Simulation summary

Sn2MgCaO6 [Imm2, orthorhombic]; r2SCAN meta-GGA; volumetric mass density 5.537 g/cm^3; ⟨dNN⟩ 2.071 Å; unit-cell parameter a 5.653 Å; lattice constant b 7.817 Å; length of lattice vector c 5.399 Å; mean bond length at the Ca site for 5-fold coordination 2.370 Å
ZnNiRuZr [F-43m, cubic]; r2SCAN meta-GGA; volumetric mass density 8.973 g/cm^3; ⟨dNN⟩ 2.669 Å; unit-cell parameter a 6.164 Å; average of the 8 shortest interatomic distances from the Zn site 2.669 Å
NiVBaSb2 [I-4m2, tetragonal]; r2SCAN meta-GGA; volumetric mass density 6.397 g/cm^3; ⟨dNN⟩ 2.812 Å; unit-cell parameter a 4.311 Å; length of lattice vector c 13.70 Å; average of the 4 shortest interatomic distances from the Sb site 2.610 Å
Y2ZnGeO6 [R-3, rhombohedral]; HSE06 hybrid DFT; volumetric mass density 6.116 g/cm^3; ⟨dNN⟩ 1.971 Å; unit-cell parameter a 5.469 Å; length of lattice vector c 12.95 Å; average of the 6 shortest interatomic distances from the Zn site 2.089 Å
AlGaBaSe4 [P4/nbm, tetragonal]; HSE06 hybrid DFT; volumetric mass density 4.440 g/cm^3; ⟨dNN⟩ 2.548 Å; unit-cell parameter a 8.119 Å; length of lattice vector c 6.240 Å; mean bond length at the Ba site for 8-fold coordination 3.416 Å
Cd4BeSSe4 [Imm2, orthorhombic]; r2SCAN meta-GGA; volumetric mass density 5.255 g/cm^3; ⟨dNN⟩ 2.521 Å; unit-cell parameter a 4.086 Å; lattice constant b 4.124 Å; length of lattice vector c 30.25 Å; average of the 4 shortest interatomic distances from the Be site 2.304 Å
Sc2Te3 [C2/c, monoclinic]; r2SCAN meta-GGA; volumetric mass density 5.181 g/cm^3; ⟨dNN⟩ 2.899 Å; unit-cell parameter a 7.252 Å; lattice constant b 12.43 Å; length of lattice vector c 7.136 Å; lattice parameter β (conventional cell) 109.6 °; vs lab value: Sc2Te3 (phase not stated): density 5.29 g/cm³
Mo3NbTi [R3m, rhombohedral]; r2SCAN meta-GGA; volumetric mass density 8.842 g/cm^3; ⟨dNN⟩ 2.701 Å; unit-cell parameter a 4.445 Å; length of lattice vector c 14.11 Å; average of the 14 shortest interatomic distances from the Ti site 2.937 Å